## c-indium oxide, S dopant on an O site (S_O), charge +3, spin 1/2, about C1 symmetry, nucleus: In with 5 O at 2.07 to 2.20 Å and 1 S at 2.61 Å, 2.61 Å from the atom with the most spin
PBEsol on HSE06 geometries results
remark: this charge is never the stable one
quadrupole coupling eQVzz/h of ¹¹⁵In: 150 MHz
net spin on the atom (in its Voronoi cell): -0.001 electrons

## IGZO (P2/m, monoclinic), Li–vacancy defect pair (Li_Zn–v_O), Ga and Zn ordered in rows, charge 0, spin 1/2, on the O site with 3 In and 1 Zn at a mean 2.12 Å, about Cs symmetry, nucleus: In with 6 O at 2.14 to 2.21 Å, 5.79 Å from the atom with the most spin
HSE06 results
remark: this charge is never the stable one
quadrupole coupling eQVzz/h of ¹¹⁵In: 151 MHz
field-gradient asymmetry η: 0.60
net spin on the atom (in its Voronoi cell): 0.002 electrons
net s spin on the atom (in its PAW sphere): 0.002 electrons